Calculated properties

PdSi₉ (R-3m), element: Pd | DFT (PBEsol) | surface energy of the lowest termination of the easiest face 1.25 J/m² | work function of the lowest termination of the easiest face 4.75 eV | share of Pd in the easiest face as seen from above 71 %
Al₃BaSi (P4/mmm) | DFT (r2SCAN) | surface energy of the lowest termination of the easiest face 0.39 J/m² | work function of the lowest termination of the easiest face 2.14 eV
Al₂La₉BaN₈ (P4mm) | DFT (r2SCAN) | surface energy of the lowest termination of the easiest face 0.59 J/m² | work function of the lowest termination of the easiest face 2.09 eV
Y3CuO (Cmcm) | DFT (r2SCAN) | surface energy of the lowest termination of the easiest face 1.00 J/m² | work function of the lowest termination of the easiest face 3.12 eV
TaMnSb (P4/nmm) | DFT (r2SCAN) | surface energy of the lowest termination of the easiest face 0.53 J/m² | work function of the lowest termination of the easiest face 3.79 eV
Pd9Zn9Si2 (P4/mmm) | DFT (r2SCAN) | surface energy of the lowest termination of the easiest face 1.20 J/m² | work function of the lowest termination of the easiest face 3.33 eV | share of Si in the easiest face as seen from above 0.00 %
CsSrMnCrN4 (P21/m) | DFT (r2SCAN) | surface energy of the lowest termination of the easiest face 0.12 J/m²
Ta₃Ti₆BaC₆O₆ (C2/m) | DFT (r2SCAN) | surface energy of the lowest termination of the easiest face 0.76 J/m²
GaAc₂LaN₃ (P2₁) | DFT (PBEsol) | surface energy of the lowest termination of the easiest face 0.56 J/m² | work function of the lowest termination of the easiest face 1.66 eV
Zn₈Au₂₄Th₄Ba₁₁Cs (P6mm) | DFT (r2SCAN) | surface energy of the lowest termination of the easiest face 0.38 J/m² | work function of the lowest termination of the easiest face 2.13 eV
AlCoW₈ (Cmmm), element: Al | DFT (r2SCAN) | surface energy of the lowest termination of the easiest face 2.01 J/m² | work function of the lowest termination of the easiest face 4.47 eV | share of Al in the easiest face as seen from above 64 %
La2YThN4 (P2/m) | DFT (r2SCAN) | surface energy of the lowest termination of the easiest face 0.87 J/m² | work function of the lowest termination of the easiest face 1.45 eV
Pd₃Fe (I4/mmm) | DFT (r2SCAN) | surface energy of the lowest termination of the easiest face 1.59 J/m² | work function of the lowest termination of the easiest face 4.84 eV
HfLa₂N₃ (P-3m1) | DFT (r2SCAN) | surface energy of the lowest termination of the easiest face 0.77 J/m² | work function of the lowest termination of the easiest face 1.48 eV
Sc6Se5 (C2/m) | DFT (r2SCAN) | surface energy of the lowest termination of the easiest face 0.46 J/m² | work function of the lowest termination of the easiest face 3.13 eV
Sr2NiPdB2N2 (Pccm) | DFT (r2SCAN) | surface energy of the lowest termination of the easiest face 0.59 J/m² | work function of the lowest termination of the easiest face 1.33 eV
Ta₈CsTe₁₂ (P-1) | r2SCAN+rVV10 | surface energy of the lowest termination of the easiest face 0.13 J/m² | work function of the lowest termination of the easiest face 3.10 eV
Au₁₀Mg₂Ba₇ (Immm) | DFT (r2SCAN) | surface energy of the lowest termination of the easiest face 0.35 J/m²
Hf₂Y₃N₅ (R-3m) | DFT (r2SCAN) | surface energy of the lowest termination of the easiest face 1.36 J/m² | work function of the lowest termination of the easiest face 1.56 eV
Ba₃NTe (Cmcm) | DFT (r2SCAN) | surface energy of the lowest termination of the easiest face 0.16 J/m² | work function of the lowest termination of the easiest face 1.38 eV
Ac₂AsS (R-3m) | DFT (r2SCAN) | surface energy of the lowest termination of the easiest face 0.62 J/m² | work function of the lowest termination of the easiest face 2.15 eV
Y₃O₂ (P6₃/mmc) | DFT (r2SCAN) | surface energy of the lowest termination of the easiest face 0.69 J/m² | work function of the lowest termination of the easiest face 2.16 eV
Y₅O₄ (P6₃/mmc) | DFT (r2SCAN) | surface energy of the lowest termination of the easiest face 0.93 J/m² | work function of the lowest termination of the easiest face 2.43 eV
Ta3Pt (Pm-3n), element: Pt | DFT (r2SCAN) | surface energy of the lowest termination of the easiest face 2.53 J/m² | work function of the lowest termination of the easiest face 4.91 eV | share of Pt in the easiest face as seen from above 54 %
Ta₆CsTe₁₂ (P-1) | r2SCAN+rVV10 | surface energy of the lowest termination of the easiest face 0.13 J/m² | work function of the lowest termination of the easiest face 3.24 eV
Pt₄Y₃Ba (Pmmn) | DFT (r2SCAN) | surface energy of the lowest termination of the easiest face 0.21 J/m² | work function of the lowest termination of the easiest face 1.78 eV
YSr₂S₃ (I4/mmm) | DFT (PBEsol) | surface energy of the lowest termination of the easiest face 0.42 J/m² | work function of the lowest termination of the easiest face 1.60 eV
Ac₄GeSe₃ (I4/mmm) | DFT (r2SCAN) | surface energy of the lowest termination of the easiest face 0.58 J/m² | work function of the lowest termination of the easiest face 2.27 eV
La7Al4B36 (I4/mmm), element: Al | DFT (r2SCAN) | surface energy of the lowest termination of the easiest face 1.21 J/m² | work function of the lowest termination of the easiest face 4.11 eV | share of Al in the easiest face as seen from above 98 %
Sc₂SiS (Cmcm) | DFT (r2SCAN) | surface energy of the lowest termination of the easiest face 0.55 J/m² | work function of the lowest termination of the easiest face 3.25 eV
Hf₂CsSb₂N (P4/mmm) | DFT (r2SCAN) | surface energy of the lowest termination of the easiest face 0.20 J/m² | work function of the lowest termination of the easiest face 1.67 eV
Al₃Hf₃C₅ (P6₃/mmc) | DFT (r2SCAN) | surface energy of the lowest termination of the easiest face 1.52 J/m² | work function of the lowest termination of the easiest face 4.25 eV